Formula  Symmetry  Theory  Remark  Formation energy referenced to the P213 phases of PtAl and CoAl [meV/atom]
CoPt3Al4  R3  PBEsol+SOC  doubtful: it includes the strain energy of another functional's geometry  21.39